DFT results

fluorite-type NiSi₂, substitutional arsenic on the silicon site (As_Si), 1 in 16 by PET-MAD-S 1.6 (machine-learned potential) => energy of substitution 1.24 eV
paraelectric SbSI (space group Pnma), substitutional tin on the antimony site (Sn_Sb), 1 in 8 by r2SCAN+rVV10 (remark: doubtful: it includes the strain energy of another functional's geometry) => energy of substitution 0.22 eV